Computed values

tetragonal P4mm PbTiO$_3$(001) ferroelectric capacitor with V(001) electrodes under short-circuit boundary conditions, 16 cation planes thick, ending in TiO2 below and PbO above, bcc V strained to fit the film, abrupt single-domain model by r²SCAN+rVV10 (remark: not checked against measurements; the electrode is strained by up to 7.9%; carriers spilled into the film in r2SCAN+rVV10, so barriers and fields reflect a pinned band edge, not the interface) -> bias V$_{TE}$ on the top electrode for degenerate ±P states (linear approximation) 0.02 V
tetragonal-phase (P4mm) PbTiO$_3$(001) with SrO-terminated SrRuO$_3$(001) top and bottom contacts shorted together, 17 cation planes thick, ending in TiO2, cubic perovskite SrRuO3 strained to fit the film, abrupt single-domain model, with Sn in place of all the outermost cations at its top interface by r²SCAN+rVV10 (remark: not checked against measurements; carriers spilled into the film in r2SCAN+rVV10, so barriers and fields reflect a pinned band edge, not the interface) -> bias V$_{TE}$ on the top electrode for degenerate ±P states (linear approximation) -0.36 V
a shorted capacitor of tetragonal (P4mm) BaTiO3 (001) between TiC(001) electrodes, 16 cation planes thick, ending in TiO2 below and BaO above, rock-salt TiC strained to fit the film, abrupt single-domain model by r²SCAN+rVV10 (remark: not checked against measurements; the electrode is strained by up to 8.2%; carriers spilled into the film in r2SCAN+rVV10, so barriers and fields reflect a pinned band edge, not the interface) -> bias V$_{TE}$ on the top electrode for degenerate ±P states (linear approximation) -0.79 V